First-principles data

Compound  Symmetry  Functional  Pugh's ratio B/G  Longitudinal sound velocity v_L [km/s]  Transverse speed of sound [km/s]  Mean sound velocity v_m [km/s]  Debye temp. [K]  Theoretical minimum κ_L [W/(m·K)]
K2PdF4  C2/m, #12  r²SCAN  2.45  3.66  1.88  2.11  243  0.62